Compound & Symmetry & Functional & Result \\
\hline
Sc4SiC2Bi & P-6m2 & r²SCAN & ε2 at 3 eV excluding the intraband (Drude) term 10; ε2 at 5 eV excluding the intraband (Drude) term 8.4 \\
Ir2SnSi & Pmmn & r²SCAN & ε2 at 0.5 eV excluding the intraband (Drude) term 25; ε2 at 0.75 eV excluding the intraband (Drude) term 13; ε2 at 1 eV excluding the intraband (Drude) term 14; ε2 at 1.25 eV excluding the intraband (Drude) term 19; ε2 at 1.5 eV excluding the intraband (Drude) term 22; ε2 at 2 eV excluding the intraband (Drude) term 15 \\
YScCSe & P-6m2 & r²SCAN & ε2 at 0.5 eV excluding the intraband (Drude) term 0.00; ε2 at 0.75 eV excluding the intraband (Drude) term 1.9; ε2 at 1 eV excluding the intraband (Drude) term 5.2; ε2 at 1.25 eV excluding the intraband (Drude) term 5.5; ε2 at 1.5 eV excluding the intraband (Drude) term 5.8; ε2 at 2 eV excluding the intraband (Drude) term 8.8 \\
NbNiIrGa & I-4m2 & r²SCAN & ε2 at 3 eV excluding the intraband (Drude) term 22; ε2 at 5 eV excluding the intraband (Drude) term 12 \\